When the tetragonal Mg2ScCu(100) surface (I4/mmm) (slab thickness = 8.9 Å) is calculated with PET-OMat-S (machine-learned potential), the γ_surf is 1.0 J m⁻².
When a neutral Y-on-Pd antisite (next to 8 Pd and 4 Y) in YPd6Al (P4/mmm) (32-atom cell) is calculated with DFT (r2SCAN), the density of electronic states g(E) within roughly 0.4 eV on either side of the Fermi level is 0.355 states/eV per atom.
When monoclinic Sc6O5 (C2/m) is calculated with r²SCAN+D3(BJ)-ATM, the density of electronic states g(E) within roughly 0.4 eV on either side of the Fermi level is 0.486 states/eV per atom.
We ran DFT (PBEsol) on the rhombohedral CdCN2(11-20) surface (R-3m) (slab thickness = 5.3 Å) and found that its γ_surf is 0.5 J m⁻².